Q: What does rev-vdW-DF2 give for SnWTe4 (P-6m2) (+3% biaxial strain in the (0001) plane, other dimensions held)?
A: The electronic density of states near the Fermi level (within about 0.2 eV) is 0.401 states/eV per atom and the average of the two in-plane principal stresses (tension taken as positive) is 2.807 GPa.

Q: What does SCAN give for EuSiN2 (No. 156) (remark: doubtful)?
A: The electronic density of states near the Fermi level (within about 0.2 eV) is 0.194 states/eV per atom and the spin polarization near E_F is 92.79 %.

Task: estimate the r2SCAN meta-GGA result for CuGaSe2 (P4/mmm) (+3% uniaxial strain along [001]).
Answer: electronic density of states near the Fermi level (within about 0.2 eV) 0.405 states/eV per atom and Fermi velocity averaged over the Fermi surface 7.245 10⁵ m/s

Q: What does RPBE give for Ag2PbHfO4 (No. 164)?
A: The electronic density of states near the Fermi level (within about 0.2 eV) is 0.407 states/eV per atom.

Task: estimate the GGA-PBE result for WMo2CrN4 (No. 156) ((0001) in-plane biaxial strain of -1.5%) (remark: doubtful).
Answer: electronic density of states near the Fermi level (within about 0.2 eV) 0.475 states/eV per atom, strain energy 10.36 meV/atom and average of the two in-plane principal stresses (tension taken as positive) -11.34 GPa

Q: What does GGA-PBE give for FeCoB2 (Pmc21) (+2.4% uniaxial strain along [001])?
A: The electronic density of states near the Fermi level (within about 0.2 eV) is 0.538 states/eV per atom, the spin polarization near E_F is -59.18 %, the max. atomic spin moment m_s is 1.199 μ_B, the strain energy is 3.234 meV/atom and the uniaxial stress σ (positive in tension) is 5.702 GPa.

Q: What does DFT-LDA give for HfMoN2 (No. 187) (-3% axial strain along [1-100] at fixed cross-section)?
A: The electronic density of states near the Fermi level (within about 0.2 eV) is 0.263 states/eV per atom and the Fermi velocity averaged over the Fermi surface is 2.855 10⁵ m/s.

Q: What does GGA-PBE give for V6SnGe (No. 187)?
A: The electronic density of states near the Fermi level (within about 0.2 eV) is 1.228 states/eV per atom.

Task: estimate the DFT-LDA result for MnCoNi (No. 156).
Answer: electronic density of states near the Fermi level (within about 0.2 eV) 1.692 states/eV per atom, Fermi velocity averaged over the Fermi surface 2.512 10⁵ m/s and max. atomic spin moment m_s 0.000 μ_B

Task: estimate the SCAN result for C15 CaAl2.
Answer: electronic density of states near the Fermi level (within about 0.2 eV) 0.446 states/eV per atom

Task: estimate the GGA-PBEsol result for Ti3Ru2Al3 (No. 25).
Answer: electronic density of states near the Fermi level (within about 0.2 eV) 0.841 states/eV per atom and max. atomic spin moment m_s 0.008 μ_B

Task: estimate the GGA-PBEsol result for Cr3ReSi4 (No. 146).
Answer: electronic density of states near the Fermi level (within about 0.2 eV) 0.966 states/eV per atom and spin polarization near E_F 3.15 %

Task: estimate the DFT-LDA result for MgAl (No. 10) (+0.5% [001] uniaxial strain).
Answer: electronic density of states near the Fermi level (within about 0.2 eV) 0.447 states/eV per atom, strain energy 0.029 meV/atom and uniaxial stress σ (positive in tension) 0.253 GPa

Task: estimate the GGA-PBE result for MnNi3 (P-6m2).
Answer: electronic density of states near the Fermi level (within about 0.2 eV) 1.962 states/eV per atom, Fermi velocity averaged over the Fermi surface 1.993 10⁵ m/s and max. atomic spin moment m_s 0.001 μ_B
As measured, MnNi3 (Cu3Au type, ordered, Pm-3m) has an ordered moment of 3.18 μB (for Mn, 298 K, neutron diffraction).

Task: estimate the r²SCAN+rVV10 result for silver aluminate (No. 107) (P = 8 GPa).
Answer: electronic density of states near the Fermi level (within about 0.2 eV) 0.188 states/eV per atom and Fermi velocity averaged over the Fermi surface 3.275 10⁵ m/s

Task: estimate the rev-vdW-DF2 result for niobium disulfide (No. 194) (lattice parameters set to NbSe2 values).
Answer: electronic density of states near the Fermi level (within about 0.2 eV) 1.045 states/eV per atom

Task: estimate the vdW-DF result for Au3In (No. 164) (remark: doubtful).
Answer: electronic density of states near the Fermi level (within about 0.2 eV) 0.323 states/eV per atom

Task: estimate the GGA-PBE result for rock-salt ZrN (Fm-3m).
Answer: electronic density of states near the Fermi level (within about 0.2 eV) 0.342 states/eV per atom and Fermi velocity averaged over the Fermi surface 9.959 10⁵ m/s

Task: estimate the GGA-PBE result for Sr2TiNbO6 (No. 123) (lattice parameters set to Sr2ZrNbO6 values).
Answer: electronic density of states near the Fermi level (within about 0.2 eV) 0.254 states/eV per atom

Task: estimate the r2SCAN meta-GGA result for a 2D slab of TaPtS3Se (isotropic in-plane strain of +1%).
Answer: electronic density of states near the Fermi level (within about 0.2 eV) 0.620 states/eV per atom

Task: estimate the PBE+D3(BJ) result for gallium selenide (No. 194) (starting from the NiAs-type structure).
Answer: electronic density of states near the Fermi level (within about 0.2 eV) 0.287 states/eV per atom, Fermi velocity averaged over the Fermi surface 8.297 10⁵ m/s and energy relative to the P-6m2 phase 173.4 meV/atom

Q: What does r²SCAN+SOC give for Si2CGe (R3m)?
A: The electronic density of states near the Fermi level (within about 0.2 eV) is 0.164 states/eV per atom.

Q: What does GGA-PBE give for MgFeO2 (No. 123)?
A: The electronic density of states near the Fermi level (within about 0.2 eV) is 0.428 states/eV per atom, the Fermi velocity averaged over the Fermi surface is 3.954 10⁵ m/s, the spin polarization near E_F is -58.90 % and the max. atomic spin moment m_s is 2.506 μ_B.

Task: estimate the rSCAN result for Ti3NiSi4 (Pm).
Answer: electronic density of states near the Fermi level (within about 0.2 eV) 0.443 states/eV per atom